Simulation summary

Formula, Symmetry, System, Functional, Remark, Result
CaScB4 (11-20) surface, P6/mmm, 6.3 Å thin film, LDA, -, electronic DOS in a window of about ±0.2 eV centered on the Fermi energy 0.264 states/eV per atom
Mg3La3PdIn2, -, "(10-10)-oriented film, thickness t ≈ 13 Å (ordered-cell indices)", GGA-PBEsol, -, electronic DOS in a window of about ±0.2 eV centered on the Fermi energy 1.141 states/eV per atom
Hf2RhAu3 (110) surface, P4mm, 9.8 Å thin film, r²SCAN, -, electronic DOS in a window of about ±0.2 eV centered on the Fermi energy 0.433 states/eV per atom
Ir2Si (001) surface, Pnma, 7.6 Å thin film, GGA-PBEsol, -, electronic DOS in a window of about ±0.2 eV centered on the Fermi energy 0.664 states/eV per atom
Hf6MoAl, I4/mmm, -, GGA-PBEsol, -, electronic DOS in a window of about ±0.2 eV centered on the Fermi energy 0.800 states/eV per atom; G_VRH 55.18 GPa; polycrystalline Young's modulus (Hill) 144.4 GPa; c11 186.6 GPa; c12 90.57 GPa; c13 104.8 GPa
RhAs, -, "(100)-oriented film, t ≈ 11 Å, outermost As atoms replaced with P", r²SCAN, -, electronic DOS in a window of about ±0.2 eV centered on the Fermi energy 0.529 states/eV per atom
HfAu4Ga, -, "(100) film, about 7 Å thick ({110} on the underlying tetragonal axes)", GGA-PBEsol, doubtful, electronic DOS in a window of about ±0.2 eV centered on the Fermi energy 0.445 states/eV per atom
La2FeCoCGe2, Cm, "(010) surface, 10.1 Å film", GGA-PBEsol, -, electronic DOS in a window of about ±0.2 eV centered on the Fermi energy 0.784 states/eV per atom
Nb5S4, I4/m, -, MS-B86bl, -, electronic DOS in a window of about ±0.2 eV centered on the Fermi energy 0.511 states/eV per atom
TaRu2Ge (100) surface, I4/mmm, 10.3 Å thin film, GGA-PBEsol, -, electronic DOS in a window of about ±0.2 eV centered on the Fermi energy 0.748 states/eV per atom
Ba5Sr4Mg (101) surface, P4/mmm, 12.9 Å thin film, vdW-DF-cx, doubtful, electronic DOS in a window of about ±0.2 eV centered on the Fermi energy 1.302 states/eV per atom
BaNiSb (001) surface, P213, 13.6 Å thin film, HISS, -, electronic DOS in a window of about ±0.2 eV centered on the Fermi energy 0.405 states/eV per atom